Relaxed structures from a DFT study of a free-standing (001) film of 3 cation layers cut from polar orthorhombic (Pca21) HfO2; polar axis c, with 2 H2O taken up on each face and 1 × (H⁺ taken off on the positive face and H⁺ added on the negative face) per 26 Å² cell

They can include metastable forms, forms that only their symmetry keeps from distorting, and reference structures, such as a clean host or a free molecule. Many lattices were held, and may come from another functional. Learned potentials proposed many of the starting structures, and made any amorphous part.

A film (8 H, 6 Hf and 16 O atoms), relaxed in r2SCAN+rVV10:
30
Lattice="5.0147 0 0 0 5.2247 0 0 0 23.7" pbc="T T F"
H 2.397 1.251 7
O 2.147 1.427 7.911
O 2.857 4.018 7.94
H 3.586 4.682 7.955
H 1.009 2.588 8.139
O 0.424 3.246 8.592
O 4.621 0.674 8.712
Hf 3.636 2.385 9.19
Hf 1.351 5.042 9.171
O 2.263 1.25 10.409
O 2.708 3.845 10.462
O 4.586 1.97 11.104
O 0.391 4.562 11.056
Hf 3.679 0.168 11.683
Hf 1.313 2.799 11.718
O 2.275 1.353 12.954
O 2.73 3.979 12.985
O 0.345 3.335 13.532
O 4.643 0.692 13.555
Hf 3.666 2.414 14.206
Hf 1.373 5.061 14.189
O 2.58 3.772 15.435
O 2.408 1.145 15.524
H 1.682 1.67 15.917
H 4.272 5.072 15.917
O 4.892 2.301 15.975
O 0.168 4.765 16.063
H 0.061 3.735 16.164
H 2.422 3.723 16.379
H 4.441 1.86 16.7
